formula; symmetry; case; theory; result
L12 Pt3In; Pm-3m, No. 221; substitutional Ag on the Pt site, 1 in 24; r2SCAN+SOC; density of states within about 0.4 eV of the Fermi energy 0.626 states/eV per atom
CoNi3Cu2; Pmn21, No. 31; -; HSE03; "density of states within about 0.4 eV of the Fermi energy 0.339 states/eV per atom; spin polarization near the Fermi level -27.06 %; largest atomic spin magnetic moment 2.156 μB"